Simulation summary

Crystal & System & Method & Remark & Intrinsic activation energy of the surface step, from the adsorbed reactant [eV] & E$_{TS}$ − E(gas-phase reactant) [eV] \\
\hline
Ni(PF$_{3}$)$_{4}$* → Ni(PF$_{3}$)$_{3}$* + PF$_{3}$* on H-precovered (2.6 nm⁻²) Ni/Si-terminated NiSi(111) & 1.54 nm² cell & r²SCAN+rVV10//rev-vdW-DF2 & the same calculation in rev-vdW-DF2 missed its lab check on clean surfaces' barriers & 1.47 & 0.86 \\